Simulation summary

Task: estimate the HISS result for a Si vacancy near the interface of SiO₂ on the (11̄00) face of 4H-SiC (1.0 Å into the 4H-SiC from interface 1, at a site bonded to 3 C + 1 O) (remark: one site in one model; one charge is only metastable; the defect moves or rebonds away from this site; includes a wider rearrangement of the stack; its rebonding leaves an atom further out short of a bond; not converged with the cell's size; the same calculation in HSE06 missed its lab check).
Answer: E_t − E_v (-1/-2), 4H-SiC 4.21 eV